Computed values

We ran DD-PBE0 on HSE06 geometries on interstitial Os in Si-I (charge +1, spin 1/2, about D2d symmetry, nucleus: Si with 4 Si at 2.35 to 2.36 Å, 4.5 Å from the atom with the most spin, mean of 8 alike) (remark: sensitive to the k-mesh) and found that its net spin on the atom (in its Voronoi cell) is 0.004 electrons. When interstitial Co in 4H-SiC (4H polytype, charge 0, spin 1/2, about Cs symmetry, nucleus: Si with 4 C at 1.81 to 1.89 Å, 3.79 Å from the atom with the most spin) is calculated with hybrid DFT (HSE06) (remark: this charge is never the stable one), the net spin on the atom (in its Voronoi cell) is 0.005 electrons, the net s spin on the atom (in its PAW sphere) is 0.003 electrons and the net p spin on the atom (in its PAW sphere) is 0.005 electrons.